Simulation summary

acetylacetone (enol) adsorbed on GaAs(100)-(2×2), ending in As dimers with one H each, coverage 0.78 per nm², intact / r2SCAN+rVV10 / min. nonbonded d(O···As), O in adsorbate, As in surface 3.05 Å
AlAs (F-43m), recoil event initiated on the aluminum sublattice, bonded to 4 As, 144-atom cell at 0 K, kicked along [-1 -0.72 0.65], 11° from pointing at a bonded neighbour, on a line that passes 0.5 Å from the As atom 2.4 Å ahead / r2SCAN molecular dynamics (remark: not checked against measurements; from the kinematics of one head-on collision with a free atom) / threshold Xe ion energy for any lasting displacement damage 38.2 eV / E_min of electrons to transfer E_d (any surviving defect) 219 keV
In-As bond breaking by HF(aq) in InAs modeled as an In(OH)2(H2O)-AsH2 cluster, no further explicit waters, etchant at 1 mol/L, a path on which the metal first binds the new group / r2SCAN-D4/SMD//B3LYP-D4 (remark: this method missed its lab check; the metal has fewer neighbors than in many solids, so may react far more easily than its film; the metal may hold too few waters; ωB97M-V's barriers on metals are below measured ones) / activation free energy at 25 °C (largest rise from the reactants or any earlier minimum, on or off the pathway) 107.6 kJ/mol / per-bond log10 TST rate (rate in s⁻¹) for 1 M etchant at T = 25 °C -6.1
a-InGaZnO4 (6.9 OH/nm²), C atom (in C2H6GaO; bonded to 3 H and C) of the adsorbed product of the step O-GaEt2* + H2O → O-GaEt(OH)* + C2H6 (earlier: GaEt3 binds at O-H and loses Et as C2H6), coverage 0.86 per nm² / PBEsol ΔSCF on r2SCAN+rVV10 geometries (remark: not checked against measurements; one small patch, and a learned potential made the glass; the surface is metastable, as it has a lower form; the product may have lower forms) / C 1s core-level shift (CLS) referenced to the C atom with 3 H and one C as neighbors in an isolated GaEt3 molecule -0.78 eV